DFT results

crystal & symmetry & theory & magnetic moment per atom [μB/atom] \\
\hline
intermetallic Ta$_4$Ir$_3$Pd & P4/mmm & r2SCAN meta-GGA & 0.00 \\